DFT results

crystal & space group & case & expt. & functional & result \\
\hline
Sc2Zr7N10 & P63/mmc & - & - & r2SCAN & net magnetic moment μ 0.0 μ_B/atom \\
manganese aluminum boride Mn5AlB6 & Pmmm & - & - & r2SCAN & max. atomic moment 2.61 μ_B; μ_0M_s 0.00 T; magnitude of the spin polarization at the Fermi level 0.00 %; ferromagnetic stabilization energy relative to the lowest competing magnetic order -39 meV per magnetic atom \\
SrY2PO2N3 & Fmm2 & - & - & r2SCAN & formation enthalpy -2.3 eV per atom \\
LaNiCu & Pnma & - & - & r2SCAN & bulk modulus B 75 GPa \\
CsV14S4 & P4/mmm & - & - & PBEsol & net magnetic moment μ 0.0 μ_B/atom \\
W2CrZn3Al6 & P21/m & - & - & r2SCAN+rVV10 & net magnetic moment μ 0.0 μ_B/atom \\
Sr3Ni3GeP2 & Cmc2_1 & - & - & r2SCAN & shear modulus μ 36 GPa; modulus of elasticity 93 GPa \\
sodium cobalt oxide NaCo3O6 & C2/m & - & - & PBEsol & formation enthalpy -1.2 eV per atom \\
Ti6C2N & P4_2/mnm & (110) facet & - & r2SCAN & specific surface energy 2.6 J/m² \\
β-V2O5 & - & - & V2O5 (Pmmn): bulk modulus = 50 GPa & r2SCAN+U+rVV10 & bulk modulus B 66 GPa \\
Ba2La5Cu10Au2 & R-3m & - & - & r2SCAN & atomic volume 24 Å³ per atom \\
zirconium rhodium boride Zr11Rh4B25 & P-3m1 & - & - & r2SCAN & bulk modulus B 240 GPa \\